{"compound": "tetragonal AgBiF4", "space_group": "P4/mmm", "system": "(0 0 1) face, terminated by half a plane of Ag over 2 F, from the bulk band edges", "method": "HSE06", "ionisation energy [eV]": 5.95}
{"compound": "tetragonal cesium tetrachloroplatinate(II)", "space_group": "P4/mmm", "system": "(1 1 1) face, terminated by Cl over Cs2PtCl2, from the bulk band edges", "method": "r2SCAN+rVV10", "ionisation energy [eV]": 5.84}
{"compound": "rhombohedral LiErSe2", "space_group": "R-3m", "system": "(10-17) face, terminated by half a plane of Li over Se, from the bulk band edges", "method": "HSE06", "remark": "4f levels left out", "ionisation energy [eV]": 5.50}
{"compound": "orthorhombic K2MnS2", "space_group": "Ibam", "system": "(1 1 0) face, terminated by K over S, from the bulk band edges", "method": "HSE06", "ionisation energy [eV]": 3.12}